{"compound": "wurtzite GaN alloyed with Mg and Ge at 8.33% and 8.33% of the cation sites, respectively", "system": "no applied stress, one SQS realization with cell contents Ga40Mg4Ge4N48", "method": "DFT-r2SCAN", "remark": "the same calculation in r2SCAN+rVV10 missed its lab check", "high-frequency dielectric constant perpendicular to the c axis": 5.35, "ε∞ (E ∥ c)": 5.51}
{"compound": "gaseous ReBr2", "system": "name: rhenium dibromide", "method": "ωB97M-V without VV10//ωB97X-D3(BJ)", "electric dipole moment [D]": 0.00}